First-principles data

At the SevenNet-0 (machine-learned potential) level, the ZnMgF₄ (1 0 0) surface (Cmmm) (16.8 Å slab) shows a surface energy γ of 0.45 J m-2.

According to PBE+D2, a two-dimensional (2D) nanosheet of CdCl2-type nickel dichloride (R3̄m) (number of layers: 1) has a conduction band minimum below the vacuum level of 5.41 eV.

According to DFT-LDA, HfGeSi₂N₄O₂ (P1) has a ρ_calc of 4.798 g/cc, a mean nearest-neighbour distance of 1.708 Å, an a-axis length of 5.102 Å, a b-axis lattice constant of 5.522 Å, a c of 5.557 Å and an average nearest-neighbor distance around Ge (CN = 4) of 1.813 Å.

According to DFT (PBEsol), LiCu2Cd (P63/mmc) has an a-axis length of 4.220 Å, a c of 7.581 Å, a ρ_calc of 7.001 g/cc, a mean nearest-neighbour distance of 2.495 Å and a shortest nearest-neighbor distance of 2.442 Å.

According to PBE0@PBE, the (010) surface of Cd2ZnSeTe2 (Imm2) (8.8 Å film) has a calculated bandgap of 2.58 eV.

According to DFT (PBE), oxygen on the nitrogen site in Ca₂NCl (calcium nitride chloride) (P3̄m1) (on 1 of 9 sublattice sites) has a substitution energy of -2.60 eV.

According to DFT (PBEsol), MoW₂ (P3̄m1) has a N(E) within ~0.2 eV of E_F of 0.498 states/eV per atom and a mean carrier speed at the Fermi energy of 7.931 10⁵ m/s.

At the DFT (PBE) level, aluminum on the tin site (site 2 of 2) in SnSi₄ (Cm) (on 1 of 6 sublattice sites) (remark: doubtful: it includes the strain energy of another functional's geometry) shows a substitution energy of -0.10 eV.

At the HSE03 level, GeBi₂Te₄ (R3̄m) shows a calculated bandgap of 0.75 eV. Measurements on it find a band gap of 0.18 eV.

At the PBE0 level, ScInN2 (P3m1) shows a calculated widest band gap in the vicinity of the Fermi level of 3.063 eV and a calculated energy gap between occupied and unoccupied states of 3.063 eV.

At the DFT (PBE) level, Co substituting for Pd in PdSe2 (Pa-3) (1 in 8) shows a substitution energy of 0.02 eV.

At the r2SCAN+rVV10 level, Ta substituting for Nb in NbWS4 (P-6m2) (25% Ta) shows a N(E) within ~0.4 eV of E_F of 0.338 states/eV per atom.

According to DFT (PBE), the NiPtGeSi (1 0 0) surface (Pmn2₁) (5.3 Å slab) (remark: doubtful: it includes the strain energy of another functional's geometry) has a surface energy γ of 1.41 J m-2.

According to PBE0+D4, a neutral Si vacancy in orthorhombic MgSiN2 (Pna21) (32-atom cell) has a calculated widest band gap in the vicinity of the Fermi level of 2.556 eV, a calculated energy gap between occupied and unoccupied states of 2.036 eV, a M_tot per cell of 4 Bohr magnetons and a largest atomic spin magnetic moment of 0.555 Bohr magnetons. In the lab, undoped MgSiN2 (Pna21) shows a band gap of 5.6 eV (X-ray emission and absorption).

At the DFT (PBEsol) level, a sheet of Bi2SbAsSe3Te3 (remark: doubtful) shows an E_vac − E_VBM of 5.47 eV.

At the DFT (PBE) level, Al₄As₃Sb (Amm2) (remark: doubtful) shows an orientationally averaged electronic relative permittivity ε_r,∞ of 10.53 and a static refractive index n(0) averaged over directions of 3.245.

At the r2SCAN+rVV10 level, Co2Ag2SiGe3 (Pm) (remark: doubtful: it includes the strain energy of another functional's geometry) shows a mixing energy relative to CoAgSi₂ and CoAgGe₂ in the Pmc21 structure of -3.226 meV atom⁻¹.

According to r2SCAN meta-GGA, a neutral scandium-site vacancy in InScYN₃ (Imm2) (supercell size: 30 atoms) has a largest atomic spin magnetic moment of 0.269 Bohr magnetons.

At the HSEsol level, the VTaO₅ (0 1 0) surface (P2₁/m) (9.3 Å slab) shows a conduction band minimum below the vacuum level of 4.78 eV.

According to SCAN, Nb2SeS3Br4 (Cm) (remark: doubtful: it includes the strain energy of another functional's geometry) has a mixing energy relative to NbSe₂Br₂ and NbS₂Br₂ in the C2/m structure of 5.14 meV atom⁻¹.

According to r2SCAN meta-GGA, bismuth on the niobium site in a sheet of WNbSe₄ (x_Bi = 16.7%) has a N(E) within ~0.4 eV of E_F of 0.335 states/eV per atom.

According to HSEsol, a neutral sulfur-site vacancy (next to 3 Hf) in SnHfS₂Se₂ (P3m1) (supercell size: 24 atoms) (remark: doubtful: the moment doesn't fit the electron count, so bands are partly filled on this k-mesh) has a calculated widest band gap in the vicinity of the Fermi level of 0.331 eV, a calculated energy gap between occupied and unoccupied states of 0.000 eV, a M_tot per cell of 1.5 Bohr magnetons and a largest atomic spin magnetic moment of 0.191 Bohr magnetons.

At the DFT (PBEsol) level, AlB2-type hafnium diboride (P6/mmm) (ε_biaxial = +1.6%, strain plane (0001)) shows a N(E) within ~0.4 eV of E_F of 0.089 states/eV per atom.

At the DFT-LDA level, a neutral N vacancy (next to 2 Al and 2 B) in AlBN2 (Pmc21) (64-atom cell) shows a calculated widest band gap in the vicinity of the Fermi level of 1.949 eV and a calculated energy gap between occupied and unoccupied states of 0.194 eV.